Simulation summary

At the HSE06 hybrid DFT level, a neutral Se vacancy in Pb7SnS4Se4 (P2/m) (32-atom cell) shows a calculated occupied-unoccupied gap of 0.024 eV.
At the DFT (PBEsol) level, Ga3Al2N3P2 (R3m, rhombohedral) shows a density of states N(E) averaged over approximately EF ± 0.2 eV of 0.086 states/eV per atom.
According to r²SCAN+rVV10, Y2CuAl3 (P3m1) has a density of states N(E) averaged over approximately EF ± 0.4 eV of 0.436 states/eV per atom.
At the DFT-LDA level, cobalt mononitride (F-43m, cubic) shows a density of states N(E) averaged over approximately EF ± 0.4 eV of 0.681 states/eV per atom.
According to DFT (PBEsol), Ru2PtNiAl4 (R-3m) has a K0 of 207 GPa.
At the r2SCAN meta-GGA level, Bi2Fe4SO8 (Pm, monoclinic) (closely spaced impurity pair) (remark: not the ground state) shows a lattice parameter a of 8.001 Å, a unit-cell parameter b of 6.283 Å, a unit-cell edge length c of 8.308 Å and a minimum distance between the two sulfur atoms of 2.887 Å.
At the HSE06+D3(BJ) level, Ga8Te3Se5 (Pm) shows a calculated max. energy gap near EF of 1.257 eV and a calculated occupied-unoccupied gap of 1.257 eV.
At the BLYP level, MnPdPt4 (C2/m, monoclinic) (remark: not the ground state) shows a net spin moment of 0.7 Bohr magnetons per atom.
At the optB88-vdW level, the (001) facet of HfTaGe (P4/nmm, tetragonal) (film thickness 7.4 Å) (remark: doubtful: it includes the strain energy of another functional's geometry) shows a surface energy σ of 2.3 J/m².
At the r2SCAN meta-GGA level, the (001) facet of CaAuBiSe3 (P2_1/m, monoclinic) (film thickness 9.5 Å) (remark: doubtful: it includes the strain energy of another functional's geometry) shows a surface energy σ of 0.3 J/m².
According to HSE06 hybrid DFT, GaBN2 (Amm2, orthorhombic) has a me* of 0.54 mₑ.
At the PBEsol+D3(BJ) level, the (010) facet of InAlPSb (Cc, monoclinic) (film thickness 12.7 Å) shows an ionization potential of 4.9 eV.